{"compound": "Fm-3m Rh(111) on Fd-3m ZnAl2S4(110)", "method": "r2SCAN+rVV10 with HSE06 band edges", "remark": "this method failed a lab check: a barrier's change between two metals on one substrate", "n-type barrier height [eV]": 1.45, "p-type barrier height [eV]": 1.96}
{"compound": "RhO₂/InAlP₂(110) interface", "method": "r2SCAN with HSE06 band edges", "remark": "this method failed its lab check", "n-type barrier height [eV]": 1.68, "p-type barrier height [eV]": 0.55}
{"compound": "AuIn₂/AlN(0001̄) interface", "method": "r2SCAN with HSE06 band edges", "remark": "this method failed its lab check", "n-type barrier height [eV]": 3.51, "p-type barrier height [eV]": 2.10}
{"compound": "TiO₂(101) (P4₂/mnm) covered by cubic LaRu₂(111)", "method": "r2SCAN+rVV10 with HSE06 band edges", "remark": "this method failed a lab check: a barrier's change between two metals on one substrate", "n-type barrier height [eV]": 0.42, "p-type barrier height [eV]": 2.95}